DFT results

According to PBE+U, Li₄Co₃Sn₅O₁₆ (space group Cm, no. 8) has an enthalpy of formation of -2.0 eV atom⁻¹.

According to DFT (LDA), TiReFeIr (space group P4mm) has a mean magnitude of the group velocity on the Fermi surface of 2.347 10⁵ m/s and a largest on-site spin moment of 0.961 μB.

According to PET-OMat-S (machine-learned potential), In₃AlP₂As₂ (space group Pmm2, no. 25) has a mean atomic volume of 26 Å3/atom.

At the DFT-PBEsol level, CrNiSe2 (space group P-3m1) (at 2.5 GPa) shows a cell length a of 3.566 Å, a unit-cell parameter c of 5.519 Å, a crystal density of 7.338 g/cc, an average nearest-neighbor distance ⟨d_NN⟩ of 2.469 Å, a shortest Cr nearest-neighbour distance of 2.499 Å and a longest Cr bond length in the first coordination shell of 2.760 Å.